* PbCaLi in P6̄m2: DFT-r2SCAN colour parameter L* 76, a* -7, CIELAB b* -4, CIE 1976 a,b chroma 8
* GaAgSe₂ in Pmn2₁: r2SCAN+rVV10 selenium 4p band centre (filled states only, Fermi level at zero) -3.83 eV
* CrFe3Rh12 in P4/mmm: DFT-r2SCAN ρλ along the worst axis 10.9 ×10⁻¹⁶ Ω m², transport spin polarization 4 %
* BH3Se in Pmc21: r2SCAN+rVV10 energy above the convex hull 9 meV/atom, cohesive energy per atom 3.29 eV atom⁻¹, density ρ 2.48 g/cm3
* CH4N6 in P21/c: r2SCAN+rVV10 average Bader charge of C 1.65 e, average Bader charge of H 0.47 e, average Bader charge of N -0.59 e
* CoZnTl₂F₆ in Fm3̄m: DFT-HSE06 calculated min. direct gap 4.76 eV, calculated band gap with SOC 4.66 eV
* In₃NiMg₆ in Pnnm: DFT-r2SCAN density of states at the Fermi energy 0.36 per eV per atom
* Bi₃InBa₂Li₄ in P4̄m2: DFT-HSE06 calculated electronic band gap 0.00 eV
* YLa₂K₃Se₆ in C2/m: DFT-HSE06 calculated electronic band gap 2.92 eV
* Heusler InZrNi₂: DFT-r2SCAN 3d-projected local density of states at the Fermi level per eV per nickel atom 0.84, 4d-projected local density of states at the Fermi level per eV per zirconium atom 0.91, 5s-projected local density of states at the Fermi level per eV per indium atom 0.023, 5p-projected local density of states at the Fermi level per eV per indium atom 0.40
* Zr5Ti7O24 in Pc: DFT-r2SCAN non-SOC r2SCAN band gap 3.58 eV
* Ga₂SiTe in I4̄2d: r2SCAN+rVV10 calculated V(∂Eg^dir/∂V) 1.69 eV, bulk modulus −V(∂P/∂V) 59.5 GPa
* sodalite-type Al₆Sr₄O₁₂S: DFT-r2SCAN average atomic basin volume of strontium from Bader analysis 20.1 Å³, average atomic basin volume of aluminum from Bader analysis 3.5 Å³, average atomic basin volume of oxygen from Bader analysis 20.2 Å³, average atomic basin volume of sulfur from Bader analysis 54.6 Å³
* InSc₃Na₄S₈ in R3̄m: r2SCAN shifted to the HSE06 gap ordinary refractive index at 589 nm 2.62, refractive index n in the crystallographic c direction at λ = 589 nm 2.35
* RuMn₅ in Cmmm: DFT-r2SCAN atomic volume 14.2 Å3/atom
* HfMn₂F₈ in C2/m: r2SCAN+U mean Mn spin magnetic moment including the spin polarization it induces 5 μ_B
* C₂H₆BaN₄O₅ in P2₁/c: r2SCAN+rVV10 electron effective mass for density of states calculations 18 m0, effective DOS Nc (T = 300 K) 2e+21 per cm³, energy separation to the next conduction band 0.00 eV, hole eff. mass 26 m0, hole eff. mass (in-plane) 20 m0, valence band DOS mass 19 m0
* Al₄ZnFe₃ in P4/mmm: DFT-r2SCAN E_f -0.16 eV atom⁻¹
* PuScBaO₆ in P3̄1c: DFT-r2SCAN bulk elastic modulus 81 GPa
* Zn₂Pt₃Hf in P3̄m1: DFT-r2SCAN E_f -0.80 eV atom⁻¹
* CuC₈H₁₆S₄I in I4: r2SCAN+rVV10 number of electrons in occupied 5p states per I atom 5.6, mean energy of the filled iodine 5p states measured from the valence band edge -2.09 eV
* In₈Ag₂Cu₃ in Cmmm: DFT-r2SCAN E_f 0.00 eV atom⁻¹
* Ag₂YGdSe₄ in Cmm2: DFT-r2SCAN average Bader charge of Ag 0.27 e, average Bader charge of Gd 1.88 e, average Bader charge of Y 1.98 e, average Bader charge of Se -1.10 e
* AcCd5 in P6/mmm: DFT-r2SCAN atomic volume 25.2 Å3/atom